Calculated properties

[r2SCAN+rVV10] clean Ru(0001) surface, HfCl4 adsorbed on a full inhibitor layer of HCOOH (bound by HCOOH → CHO2* + ½ H2; 7.6 per nm²), in-plane cell area 1.57 nm² (remark: not checked against measurements): energy change on adsorption of the intact molecule (negative if bound) = -1.16 eV
[optB88-vdW//r2SCAN+rVV10] amorphous HfO2 with 6.7 OH per nm², dichlorobis(cyclopentadienyl)hafnium adsorbed on a full inhibitor layer of bis(dimethylamino)dimethylsilane (bound by SiMe2(NMe2)2 + H* → SiC4H12N* + C2H7N; 1.7 per nm²), less one molecule per cell,, 1.19 nm² cell (remark: not checked against measurements; one patch of a glass that a learned potential made): energy change on adsorption of the intact molecule (negative if bound) = -1.55 eV
[ωB97M-V//r2SCAN+rVV10] amorphous SiO2 with 4.1 OH per nm², HfI4 adsorbed on a full inhibitor layer of (dimethylamino)trimethylsilane (bound by SiMe3(NMe2) + H* → SiC3H9* + C2H7N; 2.8 per nm²), less one molecule per cell,, 1.45 nm² cell (remark: not checked against measurements; one patch of a glass that a learned potential made; the slab has a lower form): energy change on adsorption of the intact molecule (negative if bound) = -0.97 eV
[optB88-vdW//r2SCAN+rVV10] clean W(110) surface, WCl5 adsorbed on a full inhibitor layer of bis(dimethylamino)dimethylsilane (bound by SiMe2(NMe2)2 → SiC4H12N* + C2H6N*; 1.3 per nm²), less one molecule per cell,, in-plane cell area 1.48 nm² (remark: not checked against measurements): energy change on adsorption of the intact molecule (negative if bound) = -5.81 eV
[rev-vdW-DF2//r2SCAN+rVV10] amorphous Al2O3 with 7.2 OH/nm², tetrakis(ethylmethylamido)hafnium adsorbed, in-plane cell area 2.22 nm² (remark: not checked against measurements; includes a surface proton's move; one patch of a glass that a learned potential made; the slab has a lower form): energy change on adsorption of the intact molecule (negative if bound) = -1.37 eV
[RPBE//r2SCAN+rVV10] clean Cu(111) surface, tricarbonyl(1,3-cyclohexadiene)ruthenium adsorbed, in-plane cell area 0.88 nm² (remark: not checked against measurements; a lower, reacted state exists): energy change on adsorption of the intact molecule (negative if bound) = 1.38 eV
[optB88-vdW//r2SCAN+rVV10] beta-Si3N4 (0001) with 6.0 OH and 6.0 NH groups per nm², acetic acid adsorbed, in-plane cell area 1.50 nm² (remark: not checked against measurements; the slab has a lower form): energy change on adsorption of the intact molecule (negative if bound) = -0.83 eV
[optB88-vdW//r2SCAN+rVV10] bare Mo(110), bis(ethylbenzene)molybdenum adsorbed on a full inhibitor layer of acetic acid (bound by AcOH → C2H3O* + O* + ½ H2; 3.9 per nm²), 1.54 nm² cell (remark: not checked against measurements; its electronic state is in doubt): energy change on adsorption of the intact molecule (negative if bound) = -1.47 eV